DFT results

Q: What does r2SCAN-D4/SMD//B3LYP-D4 give for Si-N bond scission by aqueous H3PO4 in Si(NH2)3-N(SiH3)2 (a model cluster for Si3N4) (3 further explicit waters, etchant at 1 mol/L, associative path) (remark: this method missed its lab check; the change with temperature is unreliable; probably overstates the barrier, as another protonated group would leave first; ωB97M-V's Si-N barriers are far below those from measured etch rates)?
A: The log₁₀(k_TST/s⁻¹) per bond (80 °C, [etchant] = 1 M) is 3.8 and the log₁₀(k_TST/s⁻¹) per bond (160 °C, [etchant] = 1 M) is 5.3.

Task: estimate the HSE06 on r2SCAN geometries result for an O atom (bonded to 1 In and 2 Ga at 1.83 to 2.26 Å) in amorphous InGaZnO4 (defect-free, quenched sample 1) (remark: such values missed their lab check; a learned potential made the glass).
Answer: oxygen-17 quadrupolar coupling C_Q 5.57 MHz

Q: What does rev-vdW-DF2 give for CH3C(CH)NH* on Al/Ni-terminated NiAl(110)?
A: The net QTAIM charge on the adsorbate is -1.18 e, the ΔWF on adsorption, 0.94 nm² per adsorbate is -0.87 eV and the harmonic ν_max of the adsorbate is 3434 cm-1.

Q: What does r2SCAN+rVV10 give for the reaction 1/2 Br2(g) → Br(surface) on initially bare Ru(0001), after adsorbing 1.3 Br per nm² (0.76 nm² cell) (remark: this method missed its lab check)?
A: The average reaction energy from zero to this coverage is -2.75 eV.